{"compound": "In₂TeS₄", "space_group": "I4/m, #87", "method": "r²SCAN+rVV10", "formation energy [eV/atom]": -0.50}
{"compound": "MgTi6Ru7", "space_group": "R-3", "system": "(3-2-12) surface", "method": "r2SCAN", "work function [eV]": 4.48}
{"compound": "InNbO₄(010) surface", "space_group": "P2/c, #13", "method": "HSE06, as a correction to r²SCAN+rVV10", "ionisation energy by HSE06 [eV]": 7.94}
{"compound": "Ag₁₂Ge₆OS₁₂", "space_group": "P1, #1", "method": "r2SCAN", "density [g/cm³]": 5.28, "energy above competing phases [meV/atom]": 26, "cohesive energy [eV/atom]": 3.39}
{"compound": "Ca₃Zn₄(001) surface", "space_group": "Immm, #71", "method": "RPBE", "remark": "on (001), next to Ca and Zn", "barrier to splitting gaseous N2 in RPBE [eV]": 1.49, "barrier to splitting adsorbed N2 in RPBE [eV]": 1.65, "transition-state energy for splitting N2 in RPBE [eV]": 1.49, "energy of N2's fragments side by side in RPBE [eV]": 0.15}
{"compound": "Lu₂InSi₂", "space_group": "P4/mbm, #127", "method": "r2SCAN", "bulk modulus [GPa]": 85}
{"compound": "Mg₁₀V₂O₁₃", "space_group": "P1̄, #2", "method": "HSE06", "computed least direct gap [eV]": 3.13}
{"compound": "Hf₈N₈Te₉(0001) surface", "space_group": "R3̄m, #166", "method": "r2SCAN", "surface energy [J/m2]": 0.14}
{"compound": "K₂GeO₃", "space_group": "Cmc2₁, #36", "method": "HSE06", "computed band gap [eV]": 4.88}
{"compound": "YZr₂O₅Cl", "space_group": "P3̄m1, #164", "method": "HSE06", "computed band gap [eV]": 5.27}
{"compound": "Pb₃₁PdSe₃₂", "space_group": "C2/m, #12", "method": "HSEsol", "volume [Å³/atom]": 28.2}
{"compound": "Rb₃AuIn₈", "space_group": "I4̄m2, #119", "method": "r²SCAN+rVV10", "mean surface energy of the equilibrium shape [J/m²]": 0.48, "flatness of the equilibrium shape": 1, "elongation of the equilibrium shape": 1.19, "sphericity of the equilibrium shape": 0.93, "formation energy of a 5 nm particle [eV per atom]": -0.121}